First-principles data

ScHgCsTe₃ in Cmcm, No. 63 by HSE06 hybrid DFT => theoretical bandgap energy 1.5 eV
La₄Ca₃O₉ in Cc, No. 9 by DD-RSH-CAM with spin-orbit coupling => theoretical bandgap energy 6.5 eV
InSbSe in Pm, No. 6 by G0W0 with spin-orbit coupling => theoretical bandgap energy 1.6 eV
BiNaTe₂ in R3̄m, No. 166 by HSE06+D3 => theoretical bandgap energy 1.7 eV
LaAsP4 in P21/m by HSE06 hybrid DFT => theoretical bandgap energy 0.6 eV
Na₃GeTe₃ in P2₁/c, No. 14 by HSE06 hybrid DFT => theoretical bandgap energy 2.1 eV
GeSb₂Se₄ in R3̄m, No. 166 by r2SCAN+rVV10 => theoretical bandgap energy 0.3 eV
chalcopyrite silver selenogallate by DD-r2SCANH with spin-orbit coupling => theoretical bandgap energy 1.6 eV; vs observed: band gap = 1.8 eV (chalcopyrite, 298 K)